Simulation summary

Ni3Ru2Al3 (Pmm2) / DFT-PBEsol (remark: doubtful: it includes the strain energy of another functional's geometry) / formation enthalpy -0.4 eV per atom
Ba2FeTaO6 (P4/mmm), +3% shear strain between [001] and [110] / DFT (LDA) / average nearest-neighbor distance 2.116 Å / d_min(Ba–first shell) 2.673 Å / longest Ba–X distance (X = first-shell neighbor) 2.991 Å
Na3MnTlIn (C2221) / DFT-PBE / magnetic moment per atom 0.0 μ_B/atom
BaPbSn2O6 (Amm2) / DFT-PBE / computed minimum direct band gap 1.417 eV
defect chalcopyrite cadmium gallium telluride, biaxial ε∥ = -1%, (100) plane / PW91 / mh* (harmonic average over directions) 0.201 m₀
MnCo6Pt (P4/mmm), biaxial ε∥ = +1.5%, (100) plane / DFT-PBE / computed energy band gap 0.0 eV
PbSnO2 (R3m) / DFT-PBEsol / volume per atom 18 Å³ per atom
BaCaZr2O6 (P4/mmm) / DFT-PBE / a-axis length 4.187 Å / unit-cell parameter c 8.370 Å / mass per unit volume 5.159 g cm⁻³ / average nearest-neighbor distance 2.250 Å / shortest Zr nearest-neighbor distance 2.044 Å
CdCl2, sheet, +3% uniaxial strain in its plane, at right angles to a shortest lattice vector / DFT-PBEsol / average nearest-neighbor distance 2.615 Å / thickness d from the bottommost to the topmost atom 2.827 Å / d_min(Cl–first shell) 2.615 Å / longest Cl–X distance (X = first-shell neighbor) 2.664 Å / in-plane transverse strain -0.936 %
VTaO4 (Cmc2_1) / DFT-r2SCAN / magnetic moment per atom 0.0 μ_B/atom
TaTiS2Te2 (P-6m2) / r2SCAN+D3(BJ) / volume per atom 23 Å³ per atom
rock-salt lithium chloride, biaxial ε∥ = -2%, (001) plane / DFT-PBEsol / computed minimum direct band gap 6.363 eV; vs experiment: unstrained LiCl (NaCl structure, Fm-3m): band gap 9.4 eV
MgZnO2 (Pmn2_1) / rigid-ion Morse (force field) / volume per atom 12 Å³ per atom
InAlN2 (R3m), ε_[0001] = +0.8%, uniaxial / revTPSS (remark: doubtful: the gap is so narrow that the bands may be inverted) / CBM effective mass 0.08 m₀
Ge2Si9C (P3m1), biaxial ε∥ = +0.8%, (0001) plane / SevenNet-0 (machine-learned potential) / E_strain 1.059 meV per atom / mean in-plane normal stress in the tension-positive convention 1.104 GPa
Heusler TiCo2Mn / DFT-PBE / formation enthalpy -0.3 eV per atom